First-principles data

Calculations on ZrN (zirconium nitride) in Fm-3m (stretched along [110], otherwise unconstrained) with r2SCAN meta-GGA yield an interatomic distance of the most elongated Zr-N neighbor pair at 12.5% strain in tension of 2.402 Å, an interatomic distance of the most elongated Zr-N neighbor pair at 15% strain in tension of 2.429 Å, an interatomic distance of the most elongated Zr-N neighbor pair at 17.5% strain in tension of 2.456 Å and an interatomic distance of the most elongated Zr-N neighbor pair at 20% strain in tension of 2.484 Å.